Calculated properties

| Formula | Space group | Case | Theory | Computed E_gap [eV] |
|---|---|---|---|---|
| MoSbBi | I4/mmm | +1.5% biaxial strain in the (001) plane, other dimensions held | r2SCAN+D3(BJ) | 0.0 |